Computed values

hybrid DFT (HSE06) run on Pd4Ag [R-3m], (10-11) surface, 9.5 Å film finished: calculated band gap E_g = 0.0 eV
hybrid DFT (HSE06) run on NbCuSn(001) slab [#62], 11.8 Å thick film finished: calculated band gap E_g = 0.0 eV
hybrid DFT (HSE06) run on NiAgSe3 [#12] finished: calculated band gap E_g = 0.0 eV
SCAN+rVV10 run on PtNi2Si4(11-20) slab [#166], 3.7 Å thick film finished: calculated band gap E_g = 0.0 eV
HSE03 run on Nb5Cr4Fe [P4/mmm], (110) surface, 8.6 Å film finished: calculated band gap E_g = 0.0 eV
DFT-LDA run on RuIrPd(11-20) slab [#156], 5.4 Å thick film finished: calculated band gap E_g = 0.0 eV
hybrid DFT (HSE06) run on Zr2CoPtCu2Al2 [#115] finished: calculated band gap E_g = 0.0 eV
MVS run on FeB-type titanium monoboride(110) slab, 5.4 Å thick film finished: calculated band gap E_g = 0.0 eV [experiment: bulk TiB (Pnma): band gap 0 eV (a metal, no gap)]